- gas-phase dissociative ionization e⁻ + Te(NH2)(NHtBu) → Te(NH2) + NHtBu⁺ (rearranged) + 2 e⁻: r2SCAN-D4//ωB97X-D3(BJ) (remark: not checked against measurements) 0 K thermochemical limit for the reaction 6.97 eV
- gaseous SnH2Br2, name: dibromodihydridotin: binary-encounter-Bethe (BEB) theory on G0W0 levels//ωB97X-D3(BJ) (remark: not checked against measurements) 12 eV total electron ionisation (EI) cross-section 0.598 Å², 15 eV total electron ionisation (EI) cross-section 2.95 Å², 20 eV total electron ionisation (EI) cross-section 6.52 Å², 30 eV total electron ionisation (EI) cross-section 10.7 Å², 50 eV total electron ionisation (EI) cross-section 13.2 Å², 70 eV total electron ionisation (EI) cross-section 13.2 Å²
- titanium interstitial in amorphous Ir$_{45}$Ta$_{55}$, starting positions at the largest voids, after relaxation, mean over sites: r2SCAN meta-GGA (remark: a learned potential made the glass) net Bader charge on Ti at the saddle point of the lowest-barrier jump 1.20 e, volume assigned to titanium by Bader partitioning at the transition state of the lowest-activation-energy hop 10.1 Å3, Ti magnetic moment at the saddle point of the easiest hop 0 Bohr magnetons, Ti nearest-neighbor distance in the transition state of the easiest hop 2.41 Å
- a-In-Zn-O (cation ratio In:Zn = 1:1), Zn atom (bonded to 4 O at 1.87 to 2.11 Å), pristine, quenched model 7: HSE06 on r2SCAN geometries (remark: such values missed their lab check; a learned potential made the glass) zinc-67 quadrupolar coupling C_Q 36.4 MHz
- the first intermediate in the aqueous cleavage of the Ge-Ge bond of Ge(OH)3-GeH3 (a cluster model of germanium) by NH2O⁻, 3 further explicit waters, etchant at 1 mol/L, associative path; at this point: adduct: ωB97M-V/SMD//B3LYP-D4 Wiberg bond order between the central Ge and the leaving Ge 0.88, IAO atomic charge at the Ge centre 1.33 e, leaving Ge atom charge (IAO) 0.21 e
- reaction Ni(CH2CHCH2)(Cp)* → Ni(Cp)* + CH2CHCH2* on Si-terminated NiSi2(111) precovered with 2.6 N(CH3)2 per nm², 1.15 nm² surface supercell: r2SCAN+rVV10//rev-vdW-DF2 (remark: the same calculation in rev-vdW-DF2 missed its lab check on clean surfaces' barriers) activation barrier relative to the adsorbed reactant 0.44 eV, E$_{TS}$ relative to the gas-phase reactant -1.01 eV, coverage-induced shift of the transition-state energy from its clean-surface value, both relative to the gas phase 0.50 eV
- reaction Al(C2H5)(dmap)* → Al(dmap)* + C2H5* on Al-terminated Ni2Al3(10-11), dmap: 1-dimethylamino-2-propoxide: harmonic transition-state theory on rev-vdW-DF2 (remark: this method missed its lab check on barriers) base-10 logarithm of the forward reaction rate constant in s⁻¹ at 200 °C 4.7, base-10 logarithm of the forward reaction rate constant in s⁻¹ at 300 °C 6.1, base-10 logarithm of the forward reaction rate constant in s⁻¹ at 400 °C 7.1, log10(k$_{rev}$/s⁻¹) at 300 °C, per site at unit coverages 4.7
- first-order saddle point on the gas-phase protolysis pathway from In(CH$_{3}$)I$_{2}$ + HI to InI$_{3}$ + CH$_{4}$, on the S = 0 spin surface: ωB97X-D3(BJ) modulus of the imaginary frequency ω‡ 1128 1/cm, Hirshfeld fragment charge (first reactant) -0.03 e
- bare (110)-oriented tantalum surface, ordered monolayer of the amine C6H7N (R-NH2 → RNH2*, R = phenyl), surface density 5.21 molecules per nm², 2 in each cell: r2SCAN+rVV10 on rev-vdW-DF2 geometries (remark: not checked against measurements; not every molecule is bonded to the surface) reaction energy per molecule relative to the uncoated surface and gas-phase molecules (negative = favorable) -0.89 eV
- bare, unpassivated (101) surface of the anatase polymorph of TiO$_{2}$, C atom (in C6H18HfN3; bonded to 3 H and N; one of 6 alike) of the adsorbed product of the step Hf(NMe2)4 → Hf(NMe2)3* + NMe2*, surface concentration Γ = 0.86 nm⁻²: PBEsol ΔSCF on r2SCAN+rVV10 geometries (remark: not checked against measurements; the product may have lower forms) core-level C 1s binding-energy shift relative to C bonded to 3 H and N in gaseous Hf(NMe2)4, a mean over 8 such atoms -0.22 eV
- AlN, O dopant on a N site next to a S dopant on a N site, charge +1, spin 1/2, about C1 symmetry, nucleus: Al with 4 N at 1.87 to 1.89 Å, 5.01 Å from the atom with the most spin: r2SCAN on HSE06 geometries (remark: this charge is never the stable one; the isotropic part lacks core polarization) ²⁷Al isotropic hyperfine coupling constant 34.3 MHz, ²⁷Al anisotropic hyperfine constant b (A∥ = a + 2b) 1.86 MHz
- gaseous Ru(acac)2, name: bis(acetylacetonato)ruthenium: binary-encounter-Bethe (BEB) theory on G0W0 levels//ωB97X-D3(BJ) (remark: not checked against measurements) 8 eV total electron ionisation (EI) cross-section 0.168 Å², 10 eV total electron ionisation (EI) cross-section 1.32 Å², 12 eV total electron ionisation (EI) cross-section 3.12 Å², 15 eV total electron ionisation (EI) cross-section 6.79 Å², 20 eV total electron ionisation (EI) cross-section 15.0 Å², 30 eV total electron ionisation (EI) cross-section 26.8 Å²
- a-Ga-Zn-O (cation ratio Ga:Zn = 1:2), O atom (bonded to 4 Zn; 3.49 Å from the defect) at interstitial H (charge +1; as a hydroxyl; nearest metals Ga at 2.2 Å, Ga at 2.4 Å, Zn at 2.5 Å, Zn at 2.7 Å and Zn at 2.9 Å): r2SCAN meta-GGA (remark: such values missed their lab check; a learned potential made the glass; the sign means little, as η is near 1) oxygen-17 quadrupolar coupling C_Q -1.33 MHz, electric-field-gradient (EFG) asymmetry η 0.95
- the reaction HfBr2* → HfBr* + Br* on Hf/N-terminated HfN(100): optB88-vdW//rev-vdW-DF2 (remark: this method puts whole depositions too far uphill) reaction energy relative to isolated adsorbed species, without coadsorbate interactions 0.81 eV
- HfO2 in Pca21, Al on Hf's site next to Si on Hf's site, charge 0, spin 1/2, about C1 symmetry, nucleus: O with 1 Al at 1.95 Å and 2 Hf at 2.25 to 2.41 Å, with the most spin: DD-PBE0 on HSE06 geometries (remark: a lower, rearranged state exists; the electron may be partly the host's own) isotropic part of the ¹⁷O hyperfine tensor -46.7 MHz, ¹⁷O anisotropic HFCC A$_{aniso}$ (A∥ = A$_{iso}$ + 2A_aniso) -116 MHz, C$_{Q}$(¹⁷O) -11.6 MHz, integrated spin magnetization in the atom's Voronoi volume 0.745 electrons
- amorphous Ga-Zn oxide (Ga:Zn = 2:1), O atom (neighbours Ga at 1.79 Å (which has 4 O), Ga at 1.82 Å (4 O), Zn at 2.10 Å (5 O); 3.01 Å from the defect) at an O vacancy (charge +2; the missing O was bonded to 3 Ga; nearest metals Ga at 2.0 Å, Ga at 2.5 Å, Ga at 3.1 Å, Ga at 3.5 Å and Ga at 3.5 Å), 1 eV broadening, energy scale calibrated to ZnO's measured peak: r2SCAN with a full core hole (remark: not checked against measurements; a learned potential made the glass) peak absorption cross section at the oxygen K edge (1st peak out of 3) 0.96 Mb, σ$_{abs}$ at O K-edge peak 2 of 3 0.88 Mb, peak absorption cross section σ$_{peak}$ at the oxygen K edge (3rd peak out of 3) 0.34 Mb
- Sn on one Si site 5.1 Å below the Si-terminated C49-TiSi$_{2}$(021) surface, axis setting a < c < b: rev-vdW-DF2 (remark: this method missed its lab check on pure metals; the real surface would probably be partly covered by its own adatoms) Sn-for-Si substitution energy vs. α-Sn(s) and Si(s) 1.25 eV
- Pca2_1 Hf$_{0.5}$Zr$_{0.5}$O$_{2}$ (011) slab in vacuum (8 cation layers), 1 H$_{2}$O adsorbed for every 37 Å² of each face, alternately stacked Hf and Zr planes, polar direction parallel to c: r2SCAN+rVV10 (remark: not checked against measurements; includes the effect of the field from its faces' net charge; it may have no barrier to the lower form; only metastable) E$_{rel}$ with respect to the lowest minimum located for this film 31 meV per cation
- bismuth at the Σ7 (321)[-111] symmetric tilt grain boundary in body-centered cubic molybdenum, substitutional at the most compressed Mo site, one solute per 0.93 nm²: r2SCAN meta-GGA (remark: this method missed its lab check) E$_{seg}$ vs. substitutional solute in bulk Mo (E$_{seg}$ < 0: segregation favored) -0.67 eV
- a free-standing (111) film of 6 cation layers cut from polar orthorhombic (Pca21) ZrO2, polar axis c, with 1 × (OH⁻ added on the positive face and H⁺ added on the negative face), doped with 1 La for Zr and 1 interstitial H per 46 Å² cell, dopants in the outermost cation layer at the polarization's positive face: r2SCAN+rVV10 (remark: not checked against measurements) layer-resolved mean bond-vector change on doping, cation layer 1 from the positive polar surface 0.36 Å, layer-resolved mean bond-vector change on doping, cation layer 2 from the positive polar surface 0.08 Å, layer-resolved mean bond-vector change on doping, cation layer 3 from the positive polar surface 0.02 Å, layer-resolved mean bond-vector change on doping, cation layer 4 from the positive polar surface 0.01 Å, layer-resolved mean bond-vector change on doping, cation layer 5 from the positive polar surface 0.00 Å, layer-resolved mean bond-vector change on doping, cation layer 6 from the positive polar surface 0.00 Å
- CH$_{3}$CH(CH$_{3}$)OH* → CH$_{3}$C(CH$_{3}$)OH* + H* on Ir(111) already carrying 7.8 × 10¹⁴ Cl adatoms/cm², 1.03 nm² surface supercell: harmonic transition-state theory on r2SCAN+rVV10//rev-vdW-DF2 (remark: the same calculation in rev-vdW-DF2 missed its lab check on clean surfaces' barriers; the barrier may be too high, as the path starts above the reactants' lowest state; the search may have missed a lower arrangement of the layer; the barrier may be too low, as DFT didn't follow the whole path; any barrier to entering the layer is left out; may be too fast, as any rise to the separated fragments isn't counted) log10 of the reactive sticking probability at 300 °C, assuming no blocking by the layer -4.6
- Ru in P6$_{3}$/mmc, randomly placed Ar atoms on Ru sites, concentration of 6.2 per 100 host sites: DFT (PBEsol) RMS atomic displacement from lattice sites 0.13 Å, ε$_{max}$, largest principal strain against the volume-matched perfect crystal, in any cell, ±2 pp 0.7 %
- pristine (110) facet of rutile-phase SnO$_{2}$, etch step Br2(g) → Br (on 1 O) + Br (on 1 Sn) (Br2 breaking its Br-Br bond), 1.29 nm² supercell: RPBE//r2SCAN+rVV10 (remark: not checked against measurements; sensitive to the slab's thickness) binding energy of the reactant to the surface (negative if bound) -0.19 eV, reaction energy ΔE$_{r}$ (product relative to isolated reactants) -0.05 eV
- clean Ge(100)-p(2×2) with buckled dimers, N atom (in H3N2; bonded to H and N, and to Ge of the surface) of the adsorbed product of the step N2H4 → NHNH2* + H* (N2H4 dissociates at a bond to H), surface concentration Γ = 0.78 nm⁻²: HSE06 ΔSCF on r2SCAN+rVV10 geometries (remark: the product may have lower forms) N 1s binding energy (referenced to the vacuum level of the adsorbate-free surface, calibrated to one measured line) 404.11 eV